Simulation summary

GGA-PBEsol run on YPd4Zn8 [C2/m] finished: density of states within about 0.4 eV of the Fermi level = 0.436 states/eV per atom
GGA-PBEsol run on Sn6GeSi3 [R3m], neutral Sn-on-Si antisite (next to 1 Ge and 3 Si), 30-atom cell (remark: doubtful: it relaxed to a cell whose proportions differ from the given one's by over 8%) finished: density of states within about 0.4 eV of the Fermi level = 0.150 states/eV per atom